First-principles data

Formula; System; Method; Remark; Result
clean Co(0001); "surface Co atom (bonded to 9 Co, and to O of the adsorbate; 0.1 Å above the adsorbate-free surface's top heavy atom) beside intact adsorbed H2O, surface coverage 1.19 nm⁻²"; RPBE ΔSCF on r²SCAN+rVV10 geometries; about the mean of a spin-split line; XPS chemical shift of Co 2p3/2 from the substrate component -0.15 eV
uncovered (111) face of CoSi2 with a terminal silicon–cobalt–silicon trilayer; "surface Co atom (bonded to 7 Si, and to I of the adsorbate; 0.5 Å below the adsorbate-free surface's top heavy atom) beside reacted HfI4 (split into HfI3 (on Co and Si) and I (on Co and Si)), surface coverage 0.91 nm⁻²"; r²SCAN ΔSCF on r²SCAN+rVV10 geometries; "its lab check passed, but had no case like this; other products may be lower"; "XPS chemical shift of Co 2p3/2 from the substrate component -0.23 eV; Co 2p3/2 core-level shift excluding final-state screening, relative to the same line of the substrate -0.10 eV; core-hole screening contribution to the Co 2p3/2 BE shift relative to the substrate signal -0.13 eV"